Calculated properties

HSE06 on r²SCAN geometries predicts that an O atom (bonded to 2 In and 1 Zn at 1.94 to 2.16 Å) in amorphous InGaZnO4 with a low mass density of 5.24 g cm⁻³ (defect-free, quenched sample 4) (remark: such values missed their lab check; a learned potential made the glass) has a ¹⁷O C_Q of 3.72 MHz.